First-principles data

At the rev-vdW-DF2 level, the band of the Si-O stretch of OH bonded to Si (mixed with the motion of the slab's own bonds; 3 modes per cell) at the reacting site after the step Y-O-H* + HfCl4 → Y-O-HfCl3* + HCl (earlier: YCp3 binds at O-H and loses Cp as CpH, then H2O replaces the grafted group's Cp with OH, releasing CpH (twice)) on α-cristobalite SiO2(101) with 4.9 single silanols per nm² (1.6 nm² cell) (remark: not checked against measurements; one OH had gained or lost an atom beforehand, which the equation doesn't show; the product may have lower forms) shows an infrared band strength per cell for out-of-plane polarisation of 250 km/mol.
At the DFT-PBEsol level, the band of the rock of CH3 bonded to C (the 2nd highest in wavenumber of 5 such; 4 modes per cell) at the reacting site after the step Si-H* + Mo(NtBu)2(NMe2)2 → Si-Mo(NtBu)2(NMe2)* + HNMe2 on (2×1)-reconstructed Si(100) surface with each dimer atom capped by a single H (computational cell 1.2 nm² in area) (remark: not checked against measurements; the product may have lower forms) shows an infrared band strength per cell for out-of-plane polarisation of 0.2 km/mol.
At the rev-vdW-DF2 level, the band of the antisymmetric N-H stretch of NH2 bonded to Hf and N (one mode per cell) at the reacting site after the step N-HfCl3* + N2H4 → N-HfCl2(NHNH2)* + HCl (earlier: HfCl4 binds at N-H and loses Cl as HCl) on (0001)-oriented β-Si3N4 with 6.0 NH2 and 6.0 NH surface species per nm² (computational cell 1.5 nm² in area) (remark: not checked against measurements; the product may have lower forms) shows an infrared band strength per cell for out-of-plane polarisation of 6.4 km/mol.
At the rev-vdW-DF2 level, the band of the S-C stretch of CH2 bonded to C and S (one mode per cell) at the reacting site after the step EtSH → SEt* + H* (EtSH dissociates at a bond to H) on bare Ru(0001) (1.0 nm² cell) (remark: not checked against measurements; the product may have lower forms) shows an infrared band strength per cell for out-of-plane polarisation of 0.6 km/mol.